First-principles data

1. monoclinic P2O5 [C2/c, #15]: HSE06 calculated smallest direct gap 7.473 eV
2. orthorhombic MgPbSe2 [Pmc2_1, #26]: r2SCAN volume 31.6 Å³ per atom
3. PbBPO5 [P3221]: PBEsol calculated band gap 4.38 eV
4. NaLiTiF6 [P312]: r2SCAN lattice constant a 5.077 Å, lattice constant c 4.541 Å, density 3.141 g/cm³, mean distance to the nearest neighbour 1.940 Å